{"compound": "Ti3Ir3SiGe2", "space_group": "P-62m", "method": "PET-MAD-S 1.6 (machine-learned potential)", "atomic volume [Å³/atom]": 14.8}